r²SCAN+rVV10 gives a 5-atom Al cluster on Mo(110) (unreacted with the surface) (remark: this method missed its lab check) an energy of the heaped or upright form less the flat-lying form of 0.95 eV. r²SCAN+rVV10 gives Ca/Si co-substituted wurtzite GaN with cation-site fractions of 8.33% Ca and 8.33% Si ((0001) film at +2% biaxial strain, one quasi-random Ga40Ca4Si4N48 cell) (remark: the same calculation in HSE06 missed its lab check) a calculated band gap (counting any defect levels) of 1.88 eV. rev-vdW-DF2 predicts that Mg substituting for one Rh atom at a depth of 5.2 Å in Rh(110) (remark: this method missed its lab check on pure metals) has a substitution energy (Mg taken from solid Mg, Rh returned to solid Rh) of -0.79 eV. r²SCAN predicts that an O atom (bonded to 1 In, 1 Ga and 2 Zn; 3.11 Å from the defect) at interstitial H (charge -1; as H on metal; nearest metals Zn at 1.6 Å, Zn at 1.7 Å, In at 2.3 Å, Ga at 3.3 Å and Zn at 3.5 Å) in amorphous InGaZnO4 of low density (5.53 g/cm³) (remark: such values missed their lab check; a learned potential made the glass; usually not the lowest form at this charge) has a quadrupole coupling C_Q of ¹⁷O of 2.47 MHz and a field-gradient asymmetry η of 0.68. harmonic transition-state theory on r²SCAN+rVV10//rev-vdW-DF2 gives TiH(CH3)Cl2* ⟶ Ti(CH3)Cl2* + H* at the Al-terminated (110) facet of γ-phase TiAl (remark: the same calculation in rev-vdW-DF2 missed its lab check on barriers; the energy of spin polarization is rev-vdW-DF2's; the slab's lower magnetic state isn't used) a log10 of the backward rate constant in s⁻¹ (300 °C, per site at unit coverages) of 9.1. harmonic transition-state theory on RPBE//rev-vdW-DF2 gives the reaction Al(Me-amd)Cl2* → AlCl2* + Me-amd* on Al/Ni-terminated NiAl(110) (Me-amd: N,N'-dimethylacetamidinate) (remark: the reactant is unbound in this method, so this means little) a log10 of the forward rate constant in s⁻¹ (200 °C) of 6.4, a log10 of the forward rate constant in s⁻¹ (300 °C) of 7.4 and a log10 of the forward rate constant in s⁻¹ (400 °C) of 8.1. r²SCAN+rVV10 gives vacancy-compensated Sr-doped Hf0.75Zr0.25O2 (monoclinic, P21/c) with 3.12% Sr on cation sites and 1.56% vacancies on O sites (stress-free, one quasi-random Hf23Zr8SrO63 cell) (remark: not checked against measurements) a mean optical permittivity of 4.61. ωB97M-V//ωB97X-D3(BJ) predicts that gaseous Sb(CF3)3 (name: tris(trifluoromethyl)antimony) has a change in the cation's energy on relaxing from the neutral's geometry of -0.72 eV and a change in the anion's energy on relaxing from the neutral's geometry of -1.11 eV. PBE0-D3(BJ)/SMD//B3LYP-D4 predicts that the aqueous cleavage of the Si-N bond of Si(NH2)3-NHSi(NH2)3 (a cluster model of silicon nitride) by HF with H3O⁺ (3 further explicit waters, etchant at 1 mol/L, its parts already together, associative path) (remark: this method missed its lab check; probably overstates the barrier, as another protonated group would leave first; ωB97M-V's Si-N barriers are far below those from measured etch rates) has a Gibbs energy barrier at 25 °C (largest rise from the reactants or any minimum reached first) of 55.9 kJ/mol and a log10 of the Eyring rate per bond in s⁻¹ (25 °C, 1 mol/L of preassociated etchant) of 3.0. RPBE-D3//r²SCAN+rVV10 predicts that GaMe3 adsorbed on hydroxylated rutile SnO2(110), with 4.7 terminal OH and 4.7 bridging OH per nm² (coverage 0.78 per nm², intact) (remark: not checked against measurements; depends on the slab's thickness) has an adsorption energy (negative if bound) of -0.62 eV. PBE0-D3(BJ)//ωB97X-D3(BJ) gives the gas-phase dissociation Ir(EtCp)(C2H4) → Ir(EtCp) + C2H4 (remark: not checked against measurements) a bond dissociation energy at 0 K of 3.09 eV. transition-state theory on r²SCAN+rVV10 gives the reaction [C6H6N]* + Mo(C6H6)2 → [C6H6N]Mo(C6H6)* + C6H6 at a full inhibitor layer of aniline (bound by aniline → C6H6N* + ½ H2; 4.5 per nm²), less one molecule per cell, on bare TiN(100) surface (1.78 nm² cell, gas at 10 Pa) (remark: not checked against measurements; an unconfirmed saddle; other bonds change too; with estimated vibrations) a log10 of the prefactor of the reaction from the adsorbed state in s⁻¹ (250 °C) of 12.7 and a log10 of the rate constant of the reaction from the adsorbed state in s⁻¹ (250 °C) of -6.3.